First-principles data

| Formula | Space group | System | Method | Perpendicular offset Δz of O above the highest-lying atom of the film [Å] | Smallest O adatom–Al nearest-neighbour separation [Å] | Smallest O adatom–Pt nearest-neighbour separation [Å] |
|---|---|---|---|---|---|---|
| AlPt | P213, no. 198 | self-supporting film (orientation (100), thickness 0.73 nm), 6 atomic layers, both surfaces ending in Al/Pt, truncated 0.92 Å above the next Al/Pt layer, ordered top-side O adsorbate layer, 4.2 × 10¹⁴ atoms/cm² | r2SCAN | 0.78 | 1.78 | 2.13 |